First-principles data

1. BaAuZn2Sn (I4mm): DFT-r2SCAN states at Fermi level with spin-orbit coupling 0.37 per eV per atom
2. Zn3AuBa2 (Fmmm, #69): DFT-r2SCAN permittivity at 633 nm (ε1) -11, permittivity at 633 nm (ε2) 9.6
3. IrTb6I10 (P-1, #2): r2SCAN+rVV10 bulk over shear modulus 1.51, longitudinal sound speed 2.54 km/s, transverse sound speed 1.50 km/s, mean sound speed 1.67 km/s, Debye temperature 149 K, minimum lattice thermal conductivity 0.28 W/(m K)
4. Cu2PdCoSc4 (R-3m, #166): DFT-r2SCAN magnetic moment 0.00 μB/atom
5. NaAuNpSe3 (Cmcm): r2SCAN+rVV10 electron mass (along a) 2.6 m_e, electron mass (along c) 4.2 m_e, electron mass (along b) 12 m_e
6. KIrV2O8 (C2/m): DFT-r2SCAN site moments (Ir) 0.80 μB
7. Au3Zr2 (P4/nmm, #129): DFT-r2SCAN volume 19.2 Å³/atom
8. C12H7Cl3 (P-1, #2): r2SCAN+rVV10 electron effective mass 2.70 m_e
9. PtMgSbO6 (P-31c, #163): DFT-r2SCAN mean spins with what they induce (Pt) 0.98 μB
10. Ga2Zn3Sr2 (C2/m, #12): DFT-r2SCAN permittivity at 633 nm (ε1) -6.5, permittivity at 633 nm (ε2) 13
11. UCuNaSe3 (Cmcm, #63): DFT-r2SCAN hole mass (along c) 1.8 m_e, hole mass (along a) 5.2 m_e, hole mass (along b) 15 m_e
12. Au3Mg4As (R-3m, #166): DFT-r2SCAN width of hyperbolic range 0.00 eV, mean interband ε2 from 800 to 2500 nm 54
13. AgZn3C4O12 (C2, #5): DFT-r2SCAN gap slope with pressure 6.9 meV/GPa, calculated gap slope with log volume -0.76 eV, calculated least direct gap slope with log volume -0.73 eV, log moment slope with log volume -0.07, hydrostatic bulk modulus 111 GPa
14. MnFrSe2 (C2/c, #15): r2SCAN+rVV10 electron effective mass 1.80 m_e
15. Al2AgLa6 (Immm, #71): DFT-r2SCAN formation energy -0.20 eV/atom
16. NpCs2Br5Cl (I4mm, #107): r2SCAN+rVV10 electron mass (in the ab plane) 15 m_e, electron mass (along c) 8.5 m_e
17. W2ZrO8 (Pmn21, #31): DFT-r2SCAN electron mass (along a) 0.65 m_e, electron mass (along c) 0.88 m_e, electron mass (along b) 1.4 m_e
18. BiAgSCl2 (Cmcm, #63): r2SCAN shifted to the HSE06 gap calculated onset above band gap 0.70 eV, onset of direct absorption at 10 per μm 3.29 eV, direct absorption at 589 nm 0.082 per μm, efficiency of an ideal solar cell 0.5 μm thick by direct absorption 9.3 %
19. K2HAt (Pnma, #62): r2SCAN+rVV10 mean Bader basin volume (K) 23.2 Å³, mean Bader basin volume (H) 18.9 Å³, mean Bader basin volume (At) 64.2 Å³
20. C18H10S2 (P21/c): r2SCAN+rVV10 formation energy 0.05 eV/atom
21. VZnLiF6 (P321, #150): r2SCAN+U electron density of states mass 28 m_e, effective density of conduction states at 300 K 3.6e+21 per cm³, distance to the next conduction band of its spin 0.00 eV, distance to the conduction bottom of the other spin 1.26 eV, hole density of states mass 26 m_e, effective density of valence states at 300 K 3.4e+21 per cm³
22. LaEuTe2 (R-3m): r2SCAN+rVV10 nearest neighbours (Eu–Te) 3.22 Å, nearest neighbours (La–Te) 3.24 Å
23. Ga4AuMg5 (P4/mmm, #123): DFT-r2SCAN width of hyperbolic range 0.00 eV, mean interband ε2 from 800 to 2500 nm 32
24. Y2Co17H3 (R-3m): DFT-r2SCAN magnetic moment 1.25 μB/atom